According to PBEsol, HgB2GeO6 [R-3] (-1.5% (11-20) biaxial strain) has an electron effective mass of 0.47 mₑ.

Experiment gives unstrained ZnO (P63mc) an electron mass of 0.24 m_e (298 K). According to SCAN+rVV10, wurtzite zinc oxide (+1.2% (10-10) biaxial strain) has an electron effective mass of 0.18 mₑ.

At the r²SCAN+D3(BJ) level, Sc2CF2 [R-3m] (+1.5% shear strain between [11-20] and [0001]) (remark: doubtful) shows an electron effective mass of 0.68 mₑ.

According to mBJ, Sr2LuSbO6 [C2/m] has an electron effective mass of 0.49 mₑ.

According to PBEsol, lanthanum yttrium oxide [P-6m2] (+0.8% (0001) biaxial strain) has an electron effective mass of 0.52 mₑ.

At the PBEsol level, SnSiGeO6 [P1] shows an electron effective mass of 0.46 mₑ.

According to r2SCAN, BeCd3TeSe3 [R3m] has an electron effective mass of 0.14 mₑ.

According to HSE06, CaSn2Te3 [P-3m1] (+1% (0001) biaxial strain) has an electron effective mass of 0.18 mₑ.

According to PBEsol, Mg2Cd3S4Te [R3m] (remark: doubtful: the gap is so narrow that the bands may be inverted) has an electron effective mass of 0.15 mₑ.

According to mBJ, PbBi2HfO6 [R3] has an electron effective mass of 0.89 mₑ.

According to r²SCAN+rVV10, ZrSn2Se6 [P-3m1] has an electron effective mass of 0.46 mₑ.

According to PBEsol, K3Mg2F7 [I4/mmm] (-2% (001) biaxial strain) has an electron effective mass of 0.57 mₑ.